Ru (space group P63/mmc), pair of Si atoms, each substituting for Ru,, 96-site supercell, pair separation 2.92 Å, lattice-site separation 2.71 Å, 4 common host neighbors / PBEsol on rescaled r²SCAN geometries (remark: the same calculation in r2SCAN missed its lab check on indium's pairs in Cu and Ag; the interaction reaches far, so further shells and periodic images may matter) / binding energy (positive if they attract): -0.119 eV